crystal & system & theory & Li-B bond length (4 nearest B atoms) [Å] & longitudinal force constant ΦL(Li–B) for the 4 B atoms nearest to Li [eV/Å²] & Li-As bond length (6 nearest As atoms) [Å] & longitudinal force constant ΦL(Li–As) for the 6 As atoms nearest to Li [eV/Å²] \\
\hline
zinc blende BAs & Li at an interstitial site, q = +1 & r²SCAN & 2.12 & 3.1 & 2.45 & 2.7 \\